| formula | space group | theory | remark | result |
|---|---|---|---|---|
| K₄SSe | R3̄m | GGA-PBEsol | - | lattice constant a 5.267 Å; lattice constant c 25.80 Å; density 2.150 g/cm³; mean distance to the nearest neighbour 3.189 Å |
| Ca₂Zn₃S₅ (calcium zinc sulfide) | R3m | r²SCAN | - | formation energy -1.37 eV per atom |
| RbCdF₂Br | P4mm | HSE06+BSE | - | refractive index at 589 nm with excitons 1.758 |
| KAgZnSeS | P-1 | GGA-PBEsol | doubtful: it relaxed to a cell whose proportions differ from the given one's by over 8% | bulk modulus 24 GPa |